Computed values

| Crystal | Symmetry | System | Theory | Remark | Result |
|---|---|---|---|---|---|
| SrLaScHfO₆ | No. 7 | - | DFT-r2SCAN | - | crystal density 6.72 g/cc; decomposition energy ΔE_d (compound minus competing phases) 7 meV/atom; atomisation energy per atom 7.05 eV atom⁻¹ |
| Cu2Ta3HS6 | P63/mcm | - | r2SCAN+rVV10 | - | average volume per atom 15.3 Å³ per atom |
| (20-23)-oriented Zr₂Mo₃C₅ surface | No. 187 | - | DFT-r2SCAN | - | γ_surf 2.73 J/m^2 |
| Bi₄Sb₃Br₂₁ | No. 148 | - | r2SCAN+rVV10 | - | compression modulus 11 GPa |
| Ni3Au6In17Ga | P31m | - | DFT-r2SCAN | - | average volume per atom 21.9 Å³ per atom |
| PbBi3Ge5O14(AsO4) | P1 | - | r2SCANh | - | average volume per atom 15.2 Å³ per atom |
| Li₂BaTiSe₄ | No. 121 | - | r2SCAN+rVV10 | - | formation energy per atom -1.61 eV atom⁻¹ |
| Ta2BC | Cmcm | (111) surface | DFT-PBEsol | - | work function φ 4.11 eV |
| ordered AuIn₀.₅Ga₀.₅O₂ | No. 164 | - | DFT-HSE06 | - | magnetization M 0.00 Bohr magnetons per atom |
| NaGdGe₃₀Te₂₄Se₈ | No. 8 | - | DFT-HSE06 | - | calculated band gap 0.55 eV |
| Mg₈SbP₃N₁₂ | No. 8 | - | r2SCAN+rVV10 | - | formation energy per atom -0.99 eV atom⁻¹ |
| K₃Sr₁₆Sm₅As₂S₂₂ | No. 8 | - | DFT-HSE06 | 4f levels left out | calculated SOC-corrected band gap 2.13 eV |